- hexagonal rubidium actinium selenide (RbAcSe2) (P63/mmc), in the unit cell of RbAcTe2: DD-r2SCANH theoretical lowest direct bandgap 3.981 eV